DFT (r2SCAN) predicts that the (110) surface of ScZr2Zn3 [P4/mmm] (9.3 Å film) has a density of states within about 0.2 eV of the Fermi energy of 0.881 states/eV per atom.
optB88-vdW gives neutral interstitial Li in tetragonal RbO8 [P4/mmm, No. 123] (Rb-rich case, periodic cell with 36 atoms) (remark: doubtful: it includes the strain energy of another functional's geometry) an E_form of -2.4 eV.
r2SCAN+rVV10 predicts that the (311) surface of NbRh3 [Pm-3m] (3.5 Å film) has a calculated band gap of 0.0 eV.
DFT (r2SCAN) gives the orthorhombic BaAg2HfSe4 (001) surface [I222, No. 23] (12.7 Å thick film) an electron affinity χ of 3.7 eV.
TPSSh gives monoclinic Al3GaSe2S2 [Cm, No. 8] a calculated band gap of 2.2 eV.
DFT (PBEsol) gives tetragonal Rb2MgSnTe4 [I-42m, No. 121] a formation enthalpy of -0.7 eV atom⁻¹.
DFT (r2SCAN) gives the trigonal Ag5Cu (10-10) surface [P-3m1, No. 164] (12.3 Å thick film) a density of states within about 0.2 eV of the Fermi energy of 0.275 states/eV per atom.
DFT (r2SCAN) predicts that the tetragonal MnFe2F8 (101) surface [I-42m, No. 121] (8.7 Å thick film) (remark: not the ground state) has a VBM depth below vacuum of 7.6 eV.